First-principles data

r2SCAN molecular dynamics run on rearranged form of amorphous SiO2 with F, one impact of a neutral 25 eV Kr atom, incident along the normal, on a line that passes 0.56 Å from F 1.4 Å below the top and 0.92 Å from Si 2.3 Å below the top, slab at 0 K, depths below the host's highest atom, negative above it (remark: the total energy wasn't well conserved; one trajectory, not a mean; a learned potential made the glass) finished: projectile kinetic energy Ek at time 1.3 fs = 25.02 eV, projectile kinetic energy Ek at time 9.8 fs = 24.86 eV, projectile kinetic energy Ek at time 18.5 fs = 23.13 eV, projectile kinetic energy Ek at time 28 fs = 15.40 eV, projectile kinetic energy Ek at time 41.2 fs = 8.45 eV, projectile kinetic energy Ek at time 57.6 fs = 4.65 eV